Formula & Space group & Case & Functional & Volume per atom [Å^3/atom] \\
\hline
AlInO3 & R3c & -0.75% axial strain in the [1-100] direction & PET-OMAD-S (machine-learned potential) & 10.2 \\